Simulation summary

r2SCAN+rVV10 run on α-cristobalite SiO₂(101) slab terminated by 2.4 Me3SiO and 2.4 OH groups per nm² of surface, C atom (in a molecule with no bond to the surface; bonded to 2 H, N and C; one of 8 alike) of intact adsorbed Hf(NEt2)4, θ = 0.61 nm⁻² (remark: one of several forms of this termination) finished: length of the shortest carbon–hydrogen bond = 1.10 Å, longest C–H bond length = 1.11 Å, r(C-N) = 1.45 Å, bonded C–C distance = 1.52 Å, height relative to the topmost heavy atom of the surface before adsorption = 1.8 Å
transition-state theory on r2SCAN+rVV10 with PBEsol's prefactor run on isolated Sn adatom on Pd(100) (remark: this method missed its lab check on barriers; the slab's magnetism may be an artefact; the prefactor is assumed, and may be tenfold off) finished: kex per path, adatom ↔ surface atom (T = 25 °C) = 0.0035 s⁻¹, kex per path, adatom ↔ surface atom (T = 100 °C) = 3.6 s⁻¹, kex per path, adatom ↔ surface atom (T = 250 °C) = 9400 s⁻¹, kex per path, adatom ↔ surface atom (T = 400 °C) = 740000 s⁻¹
HSE06 run on interstitial O defect in the near-interface region of a HfO₂/SiO₂/Si₀.₇₅Ge₀.₂₅(001) stack with the Si₀.₇₅Ge₀.₂₅ strained to match Si, 0.0 Å into the Si0.75Ge0.25 from interface 1, the upper (001) face of Si0.75Ge0.25 against SiO2, bonded to 2 Si at charge 0, bonded to 2 Si at charge -2 (remark: one site in one model; its rebonding leaves an atom further out short of a bond; the defect moves or rebonds away from this site; not converged with the cell's size; this method missed its lab check) finished: effective correlation energy U_eff at charge state -1 = -2.00 eV
r2SCAN+rVV10 run on non-polar orthorhombic (Pbcn) ZrO2 with S on 3.12% of the anion sites, stress-free, Zr32O62S2 cell (remark: not checked against measurements) finished: energy relative to the polar orthorhombic Pca2_1 phase = 77.7 meV per formula unit
r2SCAN+rVV10//rev-vdW-DF2 run on reaction SiH* → H* + Si* on Si-terminated Mo3Si(110) precovered with 8.9 C per nm², periodic surface cell of 1.35 square nanometres (remark: the same calculation in rev-vdW-DF2 missed its lab check on clean surfaces' barriers; the barrier may be far too high, as the path may not begin at the reactant's lowest pose; the surface itself rearranges; the layer rearranges into a higher form than its reference, and a lower one may exist; may include a further rebuilding of the surface) finished: difference in gas-referenced transition-state energy between the covered and clean surfaces (covered − clean) = 1.24 eV
PBEsol on HSE06 geometries run on 4H-silicon carbide in P6₃mc, magnesium substituting for silicon complexed with boron substituting for carbon, 4H polytype, charge 0, spin 1/2, on the hexagonal site of Si and the quasi-cubic site of C, about C1 symmetry, nucleus: Mg with 3 C at 2.05 to 2.15 Å and 1 B at 2.29 Å, part of the defect, 2.15 Å from the atom with the most spin (remark: this charge is never the stable one) finished: ²⁵Mg quadrupolar coupling constant CQ = -17.9 MHz, atomic spin population (Voronoi partitioning) = 0.031 electrons
harmonic transition-state theory on RPBE//rev-vdW-DF2 run on ALD surface step BH₃* + Cl* → BH₂* + HCl* on Ir(111) with 7.8 nm⁻² of preadsorbed Cl, periodic surface cell of 1.03 square nanometres (remark: the layer rearranges into a higher form than its reference, and a lower one may exist; an adsorbed state may be short-lived; the search may have missed a lower arrangement of the layer; further bonds break past the saddle) finished: log10 of the site-normalized backward rate constant in s⁻¹ at unit coverages, 300 °C = 0.6
r2SCAN ΔSCF on r2SCAN+rVV10 geometries run on pristine Mo(110), N atom (bonded to 2 C and Hf, and to Mo of the surface; one of 3 alike) of intact adsorbed Hf(NEtMe)4, θ = 0.65 nm⁻² (remark: not checked against measurements) finished: core-level N 1s binding-energy shift (relative to N bonded to 2 C and Hf in gaseous Hf(NEtMe)4, after adding the adsorbate-free surface's work function) = 0.53 eV, initial-state part of the N 1s shift (relative to N bonded to 2 C and Hf in gaseous Hf(NEtMe)4, after adding the adsorbate-free surface's work function) = 2.65 eV, final-state (screening) part of the N 1s shift (relative to N bonded to 2 C and Hf in gaseous Hf(NEtMe)4, after adding the adsorbate-free surface's work function) = -2.12 eV
HSE06//r2SCAN+rVV10 run on initially clean α-Al₂O₃(0001) surface with 2.9 O atoms per nm² each replaced by 2 Cl, in-plane supercell area: 1.37 nm2 (remark: a rebuilt layer, which a real surface needn't reach) finished: change in vacuum level on surface modification, aligned to the potential in the slab interior = 2.14 eV
r2SCAN+rVV10//rev-vdW-DF2 run on SiHCl₃ on F-covered, Si-terminated TiSi₂(111) (C54 phase, F coverage 13.2 nm⁻²), periodic surface cell of 1.36 square nanometres (remark: the same calculation in rev-vdW-DF2 missed its lab check on clean surfaces; the surface itself rearranges; the layer rearranges into a lower form than its reference; a pose with a barely broken bond is lower; an adsorbed state may be short-lived; the search may have missed a lower arrangement of the layer; may include a further rebuilding of the surface; the layer is metastable) finished: change in adsorbate binding energy from the clean surface (positive = weakened, negative = strengthened) = -0.03 eV
rev-vdW-DF2 run on Al-terminated NiAl(100) with F at the transition state for inward diffusion, F at 1.5 at./nm², between its strongest binding sites 0 to 2.15 Å and 2.15 to 4.3 Å under the surface finished: F height above the topmost atoms of the clean surface = -3.81 Å, nearest-neighbor F–Al distance = 1.81 Å, nearest-neighbor F–Ni distance = 2.04 Å, QTAIM charge of F = -1.01 e
HSE06 run on C_3≡Si• defect near the interface of SiO₂ on the polar faces of 4H-SiC, 0.8 Å into the 4H-SiC from interface 1, the Si face, (0001), of 4H-SiC against SiO2, total charge 0, reaction: Si-H + H′2 → Si-H′ + HH′ (remark: one path at one site in one model; an end point may not be fully relaxed; the reactants have a lower arrangement; this method missed its lab check) finished: E(initial) w.r.t. isolated passivated site (q = 0) + gas-phase H₂ = 0.19 eV
HSE06 ΔSCF on r2SCAN+rVV10 geometries run on amorphous InGaZnO₄ with a surface OH density of 6.9 nm⁻², C atom (in C3H10NOSn; bonded to 3 H and N; one of 2 alike) of the adsorbed product of the step O-SnMe(NMe2)2* + H2O → O-SnMe(NMe2)(OH)* + HNMe2 (earlier: SnMe(NMe2)3 binds at O-H and loses NMe2 as HNMe2), θ = 0.86 nm⁻² (remark: not checked against measurements; one small patch, and a learned potential made the glass; the surface is metastable, as it has a lower form; the product may have lower forms) finished: core-level C 1s binding-energy shift (relative to C bonded to 3 H and N in gaseous SnMe(NMe2)3) = -0.16 eV
PBE0-D3(BJ)/SMD//B3LYP-D4 run on scission of the Si-N bond of Si(OH)₃-NH₂ (a Si3N4 model cluster) by HF₂⁻ in aqueous solution, 4 additional explicit H₂O, etchant at 1 mol L⁻¹, associative reaction path (remark: this method missed its lab check; the change with temperature is unreliable; ωB97M-V's Si-N barriers are far below those from measured etch rates) finished: log10 of the Eyring rate constant per bond (s⁻¹) at 80 °C and 1 M etchant = 7.8
PBEsol run on antipolar o-phase (Pbca) of HfO₂ in which N replaces 3.12% of the host anions and charge-balancing vacancies take up 1.56% of the O sublattice, in-plane lattice fixed to that of the (001)-oriented polar phase under -2% biaxial strain, own lowest-energy orientation, Hf₃₂O₆₁N₂ supercell (remark: not checked against measurements) finished: minimum pseudocubic lattice parameter = 4.919 Å, middle pseudocubic lattice parameter = 5.120 Å, pseudocubic long-axis length = 5.229 Å
PBEsol run on Mo→Al substitution (Mo in place of Al) at the Σ3 (111)[11̄0] symmetric tilt GB in CsCl-structure IrAl, 1 solute atom per 0.62 nm² (remark: not checked against measurements; the fracture surfaces are metastable) finished: ΔW_sep per solute atom (Rice-Wang), solute at the most stable site of either fracture surface, negative for embrittlement = 0.40 eV
a mean-field microkinetic model on optB88-vdW//rev-vdW-DF2 (worse than guessing on published processes) run on thermal ALD of Ni on Ni(111) from Ni(CO)4, then O2, then H2, doses: 10 Pa for 2 s then 100 Pa for 10 s then 100 Pa for 10 s, with 5 s purges (remark: this model missed its lab check; the model has no sink for the precursor's carbon, so any that stays limits growth; saturation is unsure, as dense layers rebuild the surface; unlimited, CVD-like growth from an endless supply of gas, with solid C favoured) finished: net Ni gain per ALD cycle at a substrate temperature of 300 °C = 160000 atoms/nm², net Ni gain per ALD cycle at a substrate temperature of 400 °C = 160000 atoms/nm²
r2SCAN ΔSCF on r2SCAN+rVV10 geometries run on pristine Cu(111), N atom (bonded to 2 C and Hf; N-C 1.45 to 1.46 Å, N-Hf 2.06 Å) of intact adsorbed Hf(NEtMe)4, θ = 0.67 nm⁻² (remark: not checked against measurements; the hole is probably overscreened in this small cell; a charge-transfer final state, so the main line may lie higher) finished: core-level N 1s binding-energy shift (relative to N bonded to 2 C and Hf in gaseous Hf(NEtMe)4, after adding the adsorbate-free surface's work function) = 0.02 eV, final-state (screening) part of the N 1s shift (relative to N bonded to 2 C and Hf in gaseous Hf(NEtMe)4, after adding the adsorbate-free surface's work function) = -1.46 eV
r2SCAN+rVV10 on r2SCAN geometries run on Y_i in a-SiOCN:H (11% H), charge +2, Fermi level at the gap centre, ⟨lowest-energy site⟩ averaged over the simulation cells (remark: not checked against measurements; the glass is a bond-switching model) finished: E_sol (ref. bulk Y) = -0.15 eV, solution energy referenced to the isolated Y atom = -4.49 eV
r2SCAN run on lithium fluoride in Fm3̄m, pure shear stress on the (111) plane in the [112̄] direction (remark: past the first instability in r2SCAN) finished: frequency of the softest non-translational phonon mode in a small supercell under 21% shear strain (negative values denote imaginary modes) = -4.59 THz, frequency of the softest non-translational phonon mode in a small supercell under 35% shear strain (negative values denote imaginary modes) = -8.30 THz
DD-PBE0 on HSE06 geometries run on wurtzite GaN in P63mc, As on N's site next to Mn on Ga's site, charge +2, spin 1, about C3v symmetry, nucleus: Ga with 4 N at 1.93 to 1.95 Å, 5.82 Å from the atom with the most spin, mean of 6 alike (remark: the isotropic part lacks core polarization) finished: gallium-69 contact hyperfine constant = 1.85 MHz, dipolar hyperfine coupling T(⁶⁹Ga) (A∥ = A_iso + 2T) = 0.12 MHz
RPBE on r2SCAN geometries run on Ti3SiC2 in P63/mmc, Mn on Ti's site, the lowest of the inequivalent sites finished: μ(Mn) = 2.19 μB
HSE06 on r2SCAN geometries run on a-InZnO (In:Zn = 1:2), Zn atom (bonded to 4 O at 1.93 to 2.03 Å), no defects, quench #7 (remark: such values missed their lab check; a learned potential made the glass; the sign means little, as η is near 1) finished: C_Q(⁶⁷Zn) = 17.0 MHz
HSE06 ΔSCF on r2SCAN+rVV10 geometries run on surface-hydroxylated m-HfO₂(1̄11) (2.3 OH_t and 2.3 OH_br per nm²), C atom (in C7H11NZr; bonded to H, 2 C and Zr; one of 5 alike) of the adsorbed product of the step O-H* + O-Zr(C5H5)(NMe2)2* → (O)2Zr(C5H5)(NMe2)* + HNMe2 (earlier: ZrCp(NMe2)3 binds at O-H and loses NMe2 as HNMe2), θ = 0.76 nm⁻² (remark: not checked against measurements; the product may have lower forms) finished: core-level C 1s binding-energy shift relative to C bonded to H, 2 C and Zr in gaseous ZrCp(NMe2)3 = -0.45 eV
ωB97M-V//ωB97X-D3(BJ) run on the gas-phase ligand exchange GeH4 + BCl3 → GeH3Cl + BHCl2 (remark: not checked against measurements) finished: 298 K activation enthalpy for the singlet channel measured from the separated-reactant asymptote = 106.1 kJ/mol
r2SCAN ΔSCF run on amorphous Ga2O3, defect-free, quenched sample 5 (remark: such values missed their lab check; a learned potential made the glass) finished: change in mean [BE(O 1s) − BE(Ga 2p)] vs. crystalline β-Ga₂O₃ = -0.06 eV
r2SCAN+rVV10 run on adsorbate-free monoclinic ZrO₂(1̄11), etch step SF4(g) → F (on 1 Zr) + SF3 (on 1 O and 2 Zr) (SF4 breaking its S-F bond), lateral cell size: 1.33 nm² (remark: charges from the smooth valence density) finished: total Bader charge of the gas-derived atoms in the adsorbed product state = -0.23 e
a collision-limit estimate on ωB97M-V//PBE0-D3(BJ) run on gas-phase reaction IrCp(CO)(SMe2) → IrCp(SMe2) + CO (remark: not checked against measurements; a ground state's spin is unsure) finished: upper-bound log10 k(p→∞) at 400 °C, with k in s⁻¹ = -2.7
r2SCAN on HSE06 geometries run on wurtzite aluminum nitride in P6₃mc, potassium substituting for aluminum, charge -1, spin 1/2, about Cs symmetry, nucleus: Al with 4 N at 1.87 to 1.91 Å, 1.91 Å from the atom with the most spin (remark: the isotropic part lacks core polarization) finished: a_iso(²⁷Al) = -21.8 MHz, axial part b of the aluminum-27 hyperfine interaction (A∥ = A_iso + 2b) = 0.63 MHz
r2SCAN+rVV10 run on adsorbed W monomer on ML 1T-PtS₂ (remark: the adatom is metastable, as it's lower once it enters or rearranges the surface; the program warned about an electronic state) finished: closest S separation at the energetically most favourable adsorption site = 2.29 Å, Δz from the clean surface's topmost atom, at the most stable binding site = 0.23 Å, net Bader charge at the lowest-energy adsorption site = 1.51 e, abs(μ_spin) on the adatom (Hirshfeld, lowest site) = 1.21 μB
DD-PBE0 run on H at an interstitial site in amorphous In-Sn oxide (In:Sn = 5:1 at. ratio), structure 6, 155 atoms per cell, EF = EC, μ = ½E(H₂) (remark: a learned potential made the glass; not checked against measurements; includes a lasting rearrangement of the glass) finished: energy of formation at the most favourable site as a hydroxyl group with two neighbouring trapped electrons (charge -1) = 0.67 eV
HSE06 ΔSCF on r2SCAN+rVV10 geometries run on Si(100)-(2×1):H,NH₂ with one of each on every dimer and all NH₂ along the same edge of the row, F atom (in C4F6; bonded to C; one of 6 alike) of reacted hexafluorobutadiene (turned into C4H4F6N2 (with H4N2 from the slab, on Si)), θ = 0.85 nm⁻² (remark: its lab check passed, but had no case like this; other products may be lower) finished: F 1s BE (vs. E_vac of the adsorbate-free surface, one-point calibration to experiment) = 691.00 eV